Formula & Space group & Method & Result & measured \\
\hline
CaB4O7 & Pmn21 & HSE06 & calculated smallest direct gap 8.93 eV & - \\
calcium titanium oxide Ca6TiO8 & Fm-3m, #225 & r2SCANh & calculated smallest direct gap 4.92 eV; crystal density 3.33 g/cc; energy above the convex hull of competing phases 14 meV per atom & - \\
zirconium sulfide ZrS3 & P21/m, #11 & HSE06 & calculated smallest direct gap 2.05 eV & smallest direct gap = 2.57 eV (ZrSe3 type, single crystal, E perpendicular to b, optical absorption) \\
NaAgIn2Se4 & I-4 & HSE06 & calculated smallest direct gap 1.61 eV; calculated energy gap including spin-orbit interaction 1.55 eV & - \\
MnMo3Sb4O4F36 & P1 & HSE06 & calculated smallest direct gap 2.96 eV & - \\
strontium zirconium fluoride SrZrF6 & Cmme, #67 & HSE06 & calculated smallest direct gap 8.72 eV; calculated energy gap including spin-orbit interaction 8.72 eV & - \\
Ag2MgSiTe4 & I-4 & HSE06 & calculated smallest direct gap 1.77 eV & - \\
Ag4TeSe5 & P-1, #2 & HSE06 & calculated smallest direct gap 0.88 eV; calculated energy gap including spin-orbit interaction 0.53 eV & - \\